| Compound | Space group | Method | Remark | Result |
|---|---|---|---|---|
| NaPbMgCl6 | P-31c | r2SCAN+rVV10 shifted to the HSE06 gap | - | refractive index n (λ → ∞) 1.95; high-frequency dielectric constant ε_∞ 3.81; real part of the complex refractive index at 589 nm 2.33; Δn (long-wavelength limit) 0.097; Δn(589 nm) 0.236; threshold energy for direct absorption of 1 per micrometer 2.08 eV |
| Ho2(C2O4)(HPO3)2·4H2O | P-1, No. 2 | hybrid DFT (HSE06) | 4f levels left out | calculated E_g 5.6 eV |
| Zr3IrPd | Cmcm, No. 63 | DFT (r2SCAN) | - | absorption cross section per unit volume of a small sphere in water from 400 to 700 nm 17 μm²/μm³; absorption cross section per unit volume of a small sphere in water from 700 to 1350 nm 4.1 μm²/μm³ |
| Sc2Mg | C2/m, No. 12 | DFT (r2SCAN) | - | ρλ along the worst axis 45.8 ×10⁻¹⁶ Ω m² |
| Al2Ti5N3 | R-3m, No. 166 | DFT (r2SCAN) | - | reflectance dip wavelength 560 nm; reflectivity at the dip wavelength 50 % |
| Y3CuSe2 | C2/m, No. 12 | DFT (r2SCAN) | - | imaginary part of the interband dielectric function at 0.5 eV 52; imaginary part of the interband dielectric function at 0.75 eV 41; imaginary part of the interband dielectric function at 1 eV 23; imaginary part of the interband dielectric function at 1.25 eV 14; imaginary part of the interband dielectric function at 1.5 eV 11; imaginary part of the interband dielectric function at 2 eV 6.7 |
| Sr2ZrPt7Ge3 | I-4m2, No. 119 | DFT (r2SCAN) | - | average QTAIM atomic volume of Sr 17.0 Å3; average QTAIM atomic volume of Zr 11.7 Å3; average QTAIM atomic volume of Pt 22.0 Å3; average QTAIM atomic volume of Ge 16.3 Å3 |
| NiAl3 | P42/n | DFT (r2SCAN) | - | hyperbolic bandwidth 0.00 eV; average interband dielectric loss factor ε″ over the 800–2500 nm band 74 |
| Ag2AmBr8 | C2/m | r2SCAN+rVV10 shifted to the HSE06 gap | - | index of refraction at 589 nm for light polarized almost perpendicular to the ac-plane 1.85; index of refraction at 15° to the a-axis for a wavelength of 589 nm 2.34; refractive index (589 nm, 35° from c) 2.46 |
| Na2Sn(BO3)2 | R-3, No. 148 | r2SCAN shifted to the HSE06 gap | - | threshold energy for direct absorption of 1 per micrometer 5.97 eV; calculated offset of the absorption onset above the band gap 0.68 eV; threshold energy for direct absorption of 10 per micrometer 6.68 eV; direct absorption coefficient at 589 nm 0.00 per μm; photovoltaic efficiency limit of a 0.5 μm film from direct optical transitions 0.0 % |
| Sc2NbRu5B2 | P4/mbm, No. 127 | DFT (r2SCAN) | - | formation energy from the elements -0.6 eV/atom |
| BaCaCuF6 | Imma, No. 74 | r2SCAN shifted to the HSE06 gap | - | threshold energy for direct absorption of 1 per micrometer 4.79 eV; calculated offset of the absorption onset above the band gap 0.06 eV; threshold energy for direct absorption of 10 per micrometer 6.14 eV; direct absorption coefficient at 589 nm 0.00 per μm; photovoltaic efficiency limit of a 0.5 μm film from direct optical transitions 0.0 % |
| Na5OI2Br | Immm, No. 71 | r2SCAN+rVV10 | - | energy separation ΔE to the next valence band 0.00 eV |
| SrScCu10 | Pmmm, No. 47 | DFT (r2SCAN) | - | reflectance at 450 nm 52 %; reflectance at 550 nm 56 %; reflectance at 633 nm 62 %; reflectance at 650 nm 64 % |
| Ca2Pd2In | Cmmm | DFT (r2SCAN) | - | Re ε_r at 633 nm wavelength -5.1; imaginary relative permittivity (2nk) at 633 nm 13 |
| Hf5ZrFe6 | Cmmm, No. 65 | DFT (r2SCAN) | - | absolute value of the spin moment μ_S at the Fe site (SOC included) 0.96 μB |